Calculated properties

1. cubic TlSe (thallium selenide) in F-43m: LDA (VWN) (remark: doubtful: it includes the strain energy of another functional's geometry) ΔE relative to I4/mcm 156.1 meV atom⁻¹
2. rhombohedral LaAlO₃: AM05 ΔE relative to I4/mcm -0.24 meV atom⁻¹
3. orthorhombic SrTaNO₂ in Pmc2₁: DFT-PBE (remark: doubtful: it includes the strain energy of another functional's geometry) ΔE relative to I4/mcm -45.97 meV atom⁻¹
4. SrHfO3 in Imma: DFT-PBE ΔE relative to I4/mcm -4.07 meV atom⁻¹
5. CsCl-type InSe: DFT (LDA) (remark: doubtful: it includes the strain energy of another functional's geometry) ΔE relative to I4/mcm 191.4 meV atom⁻¹